Calculated properties

Within PBE, TiGeSi [F222, no. 22] (-3% uniaxial strain along [001]) is found to have a longest distance from Ti to its first shell of neighbours of 2.873 Å and a mean transverse strain of 0.647 %.
TaTiSi₂ [Cmmm, no. 65] was studied in PBEsol, where its longest distance from Ti to its first shell of neighbours equals 2.894 Å.